Simulation summary

Formula  Space group  System  Theory  Remark  Result
molybdenum mononitride  Pnma  vanadium diffusion via vacancies, on Mo's site, paired with a vacancy of Mo, axes b < c < a, rich limits set by the pure elements or spontaneous vacancies, ignoring other compounds  PBEsol on r2SCAN geometries  the same calculation in r2SCAN missed its lab check; the perfect host can distort, which makes this less sure; diffusion in real samples may be far faster  activation energy for diffusion including vacancy formation in the molybdenum-rich limit 3.73 eV; activation energy for diffusion including vacancy formation in the nitrogen-rich limit 2.66 eV
h-BN  P63/mmc  Mg on B's site next to Mg on B's site, at the measured lattice, charge -1, spin 1/2, about C1 symmetry, nucleus: N with 2 B at 1.40 to 1.41 Å and 1 Mg at 1.97 Å, 2.66 Å from the atom with the most spin  DFT-HSE06  this charge is never the stable one  p contribution to the site's PAW-sphere spin magnetisation 0.052 electrons
N vacancy near the interface, SiO₂ on Si₃N₄  -  0.7 Å into the amorphous Si3N4 from interface 1  DFT-HSE06  one site in one model; the defect moves or rebonds away from this site; this method missed its lab check  Et − Ev (+1/-1), a-Si₃N₄ 3.11 eV
chlorinated α-Al₂O₃(0001) slab with a terminal Cl density of 5.1 nm⁻² and a bridging OH density of 5.1 nm⁻²  -  surface Al atom (bonded to 3 O, and to N of the adsorbate; 2.2 Å below the adsorbate-free surface's top heavy atom) beside the adsorbed product of the step O-H* + Zr(NMe2)4 → O-Zr(NMe2)3* + HNMe2, coverage 0.73 per nm²  r2SCAN+rVV10  the product may have lower forms  minimum Al–O bond length 1.72 angstrom; longest Al-O bond distance 1.83 angstrom; Al–N bond length to the adsorbate 1.88 angstrom
dissociation of adsorbed SiH₃N(CH₃)₂ into adsorbed N(CH₃)₂ and SiH₃ on the Si-terminated CoSi₂(111) surface precovered with 16.1 silicon atoms per nm²  -  1.12 nm² cell  harmonic transition-state theory on rev-vdW-DF2  this method missed its lab check on clean surfaces' barriers; may be too fast, as any rise to the separated fragments isn't counted  200 °C forward rate constant, log10(k/s⁻¹) 8.9; 300 °C forward rate constant, log10(k/s⁻¹) 9.6; 400 °C forward rate constant, log10(k/s⁻¹) 10.0; log₁₀ of the surface reaction probability per collision from the gas phase at 300 °C -2.7
amorphous In-Ga-Zn-O (In:Ga:Zn = 1:2:1)  -  Ga atom (bonded to 5 O; 3.64 Å from the defect) at an O vacancy (charge 0; the missing O was bonded to 1 In and 2 Ga; nearest metals Ga at 1.6 Å, In at 1.9 Å, Ga at 2.4 Å, Zn at 2.8 Å and In at 3.6 Å)  LAK on r2SCAN geometries  such values missed their lab check; a learned potential made the glass; the sign means little, as η is near 1  ⁷¹Ga QCC (C_Q) 9.6 MHz
an O vacancy with 2 La in place of 2 Hf beside it near the interface of amorphous HfO2 on amorphous SiO2  -  5.5 Å into the amorphous HfO2 from interface 1  DFT-HSE06  one site in one model; shallow levels aren't counted; includes a wider rearrangement of the stack  stable charge state at the VBM of amorphous HfO₂ 0.00 e; q(EF = E_CBM), a-HfO₂ -2 e
the reaction Al(C2H5)Cl2* → AlCl2* + C2H5* on Al/Ru-terminated RuAl(110)  -  -  rev-vdW-DF2  this method missed its lab check  Ea from the adsorbed reactant 0.41 eV; apparent activation energy relative to the gas-phase reactant -1.96 eV
a single Pb adatom on bare tetragonal W2N(001), of the β-Mo2N type  -  -  transition-state theory on RPBE with rev-vdW-DF2's prefactor  the same calculation in r2SCAN+rVV10 missed its lab check on barriers; the surface is metastable, as it has a lower form  surface-diffusion hop rate per path, lowest-barrier direction, 25 °C 0.00062 s⁻¹; surface-diffusion hop rate per path, lowest-barrier direction, 100 °C 0.84 s⁻¹; surface-diffusion hop rate per path, lowest-barrier direction, 250 °C 3100 s⁻¹; surface-diffusion hop rate per path, lowest-barrier direction, 400 °C 300000 s⁻¹
F-covered AlN(0001) (3 F per 4 topmost Al)  -  C atom (bonded to 3 H and C; C-C 1.57 Å) of intact adsorbed ZnEt2, coverage 1.00 per nm²  PBEsol ΔSCF on r2SCAN+rVV10 geometries  not checked against measurements; the slab has an unscreened polarization field; at best metastable, as a reacted form is lower; a bond of the surface opens  shift in C 1s core-electron binding energy from that of C bonded to 3 H and C in gas-phase ZnEt2 0.70 eV
SiH₂Cl adsorbed on Si-terminated tetragonal WSi₂(112) precovered with 4.8 CH₃ per nm²  -  1.24 nm² cell  optB88-vdW//rev-vdW-DF2  the same calculation in rev-vdW-DF2 missed its lab check on clean surfaces; the surface itself rearranges; the layer rearranges into a higher form than its reference, and a lower one may exist  formation energy relative to SiH₄(g), HCl(g) and H₂(g) -0.95 eV; shift in adsorption energy vs. the clean surface (positive if weaker) 0.81 eV
Be-doped GaAlAs₂ (P-4m2, 3.12% of Al sites substituted, 3.4×10²⁰ cm⁻³)  -  ordered alloy, periodic array of neutral dopants, at the undoped r2SCAN lattice, no spin-orbit coupling  TASK on r2SCAN geometries  not checked against measurements  doped-to-undoped band velocity ratio at the Fermi surface, corrected for supercell band folding 0.99; Bloch spectral weight of the unfolded band at the Fermi level EF 97 %; Be band character at EF 0.5 %; band weight on replaced host atom (undoped, at FS) 0.2 %
monoclinic hafnium oxide  P2₁/c  As_{O} center, threefold O site, charge +1, As relaxed off the site, like an interstitial beside a vacancy, no free-carrier scattering, averaged over directions  r2SCAN + T-matrix and Boltzmann transport  this method missed its lab check on dopants that give free carriers; the defect's scattering is probably a little low; the host's anharmonic force constants fit less well than usual  kL (300 K, defect conc. 1e17 cm⁻³) 13.0 W/(m K); κ_lat(300 K) at a defect concentration of 1×10¹⁸ cm⁻³ 13.0 W/(m K); phonon thermal conductivity at room temperature and a defect density of 1 × 10¹⁹ cm⁻³ 12.4 W/(m K); κph (T = 300 K, N_def = 1 × 10²⁰ cm⁻³) 9.31 W/(m K); lattice thermal conductivity κL (300 K, 1e21 defects/cm³) 4.46 W/(m K)
cobalt monosilicide  P2₁3  free-standing (111) slab, 0.76 nm thick,, 12 atomic layers, unlike faces with the top one Co-terminated and cut 0.71 Å above the next Si layer, with 3 O atoms/nm² adsorbed in an ordered layer on the top face, 300 K, current along [10-1], by projection on atomic spheres  DFT-r2SCAN  magnetic here, unlike the bulk, perhaps spuriously; functionals differ widely on its moments; very sensitive to the Fermi level  fraction of the ballistic conductance carried by the adsorbed O atoms 1.1 %; ballistic conductance projected onto layer 1 from the top (Co), normalised to the total 9.2 %; ballistic conductance projected onto layer 2 from the top (Si), normalised to the total 2.2 %; ballistic conductance projected onto layer 3 from the top (Co), normalised to the total 15.2 %; ballistic conductance projected onto layer 4 from the top (Si), normalised to the total 0.9 %; ballistic conductance projected onto layer 5 from the top (Co), normalised to the total 5.3 %
amorphous oxide of In and Ga in the atomic ratio 1:2  -  H atom (neighbours Ga at 1.51 Å (which has 3 O); nearest O at 2.56 and 2.58 Å) at an O vacancy holding one H (charge -1; as H on metal; the missing O was bonded to 1 In and 2 Ga; nearest metals Ga at 1.7 Å, Ga at 1.9 Å, In at 2.2 Å, In at 3.2 Å and Ga at 3.5 Å)  DFT-r2SCAN  such values missed their lab check, which had only other elements; a learned potential made the glass; the structure isn't a minimum in HSE06; metals trap two of the electrons, and in HSE06 such forms are almost never as stable as charge +1  ²H quadrupolar coupling constant (C_Q) 0.087 MHz; EFG tensor asymmetry 0.04
gallium arsenide  F4̄3m  substitutional Si on the As site at the As core of the undissociated 60° dislocation, Burgers vector 1/2⟨110⟩, line along ⟨110⟩, glide plane (111), core structure: glide set, with a 5/7 ring and a single period, one defect per 16.0 Å of line  HSE06 on r2SCAN geometries  the same calculation in r2SCAN missed its lab check in Si; includes the potential of a charged line, which depends on the cell  dislocation binding energy for a Fermi level 0.17 eV above the valence band maximum, positive if attractive 1.84 eV; dislocation binding energy for a Fermi level 1.08 eV above the valence band maximum, positive if attractive 0.28 eV
the reaction 5 Mo(N(CH3)2)4(g) + Si3H8(g) → Mo5Si3(s) + 14 HN(CH3)2(g) + 6 CH3NCH2(g)  -  -  ωB97M(2) with measured sublimation enthalpies and rev-vdW-DF2's formation energy of the solid  the same calculation in ωB97M-V missed its lab check  heat of reaction at 298 K (ΔH) -7.38 eV
silicon diffusion along the CSL heterointerface of Rh(111) and β-phase Si₃N₄(0001)  -  matched at 25:3 surface cells, rotated by 30°, Si3N4 strained by 2% and 2%  DFT-PBEsol  the same calculation in r2SCAN missed its lab check; an idealized interface  migration energy of the Si–vacancy pair on Rh sites along [1̄01] 2.34 eV; migration energy of the Si–vacancy pair on Rh sites along [12̄1] 2.34 eV; Si interstitial(cy) migration barrier along [1̄01] 2.19 eV; Si interstitial(cy) migration barrier along [12̄1] 2.19 eV
the reaction Nb(CH3)3Cl2* → Nb(CH2)(CH3)2Cl2* + H* on Si-terminated NbSi2(10-12) precovered with 13.7 Si per nm²  -  1.53 nm² cell  harmonic transition-state theory on rev-vdW-DF2  this method missed its lab check on clean surfaces' barriers; an adsorbed state may be short-lived; a ligand has nearly left the adsorbed molecule; the layer has a lower arrangement that the search missed; may be too fast, as any rise to the separated fragments isn't counted  200 °C forward rate constant, log10(k/s⁻¹) 0.9; 300 °C forward rate constant, log10(k/s⁻¹) 3.0; 400 °C forward rate constant, log10(k/s⁻¹) 4.5
iridium  Fm3̄m  (111) cleavage through a layer of substitutional W on Ir sites, 3.91 W per nm² or 1 per 4 primitive cells of the plane, neutral cell, cut between atomic planes 2.22 Å apart  r2SCAN+rVV10 on r2SCAN geometries  the same calculation in r2SCAN missed its lab check  change in relaxed cleavage energy per tungsten atom (energy of segregation from the crystal to the cleaved surface, negative means embrittlement) 0.43 eV; relative shift of the relaxed separation work from the pure-crystal value 4.5 %
H₂S-covered zinc-blende ZnS(110) (one molecule per topmost Zn, degree of dissociation into SH and H equal to 1/3)  -  band of the S-H stretch of hydrogen-bonded SH2 bonded to Zn (the lower in wavenumber of 2 such; one mode per cell) at the reacting site after the step S-H* + MoO2Cl2 → S-MoO2Cl* + HCl, 1.2 nm² cell  r2SCAN+rVV10  not checked against measurements; the product may have lower forms  IIR per cell (E ⊥ surface) 24 km/mol
amorphous In-Ga-Zn-O (In:Ga:Zn = 4:2:3)  -  O atom (bonded to 1 In and 2 Zn; 2.68 Å from the defect) at an O vacancy holding one H (charge -1; as H on metal; the missing O was bonded to 2 In and 2 Zn; nearest metals In at 1.7 Å, In at 2.1 Å, Zn at 2.3 Å, Zn at 2.3 Å and In at 3.2 Å)  DFT-r2SCAN  such values missed their lab check; a learned potential made the glass; metals trap two of the electrons, and in HSE06 such forms are almost never as stable as charge +1  C_Q (e²qQ/h) of ¹⁷O 4.49 MHz; EFG tensor asymmetry 0.14
bimolecular gas-phase insertion step SiHCl + MoCl₅ → Mo(SiHCl₂)Cl₄  -  -  r2SCAN-D4//ωB97X-D3(BJ)  the same calculation in ωB97M-V missed its lab check on transition metals' reaction enthalpies; an atom bridges the metal and another atom in the product  ΔH_rxn at 298 K -249.1 kJ mol⁻¹
reaction Rh(acac)(cod)* → Rh(acac)* + cod* on Rh(211) precovered with 4.5 Si per nm²  -  1.78 nm² cell, acac: acetylacetonate, cod: 1,5-cyclooctadiene  harmonic transition-state theory on RPBE//rev-vdW-DF2  DFT didn't follow the whole path; may be too fast, as any rise to the separated fragments isn't counted  200 °C forward rate constant, log10(k/s⁻¹) -0.4; 300 °C forward rate constant, log10(k/s⁻¹) 2.2; 400 °C forward rate constant, log10(k/s⁻¹) 4.0; log₁₀ of the surface reaction probability per collision from the gas phase at 300 °C -16.4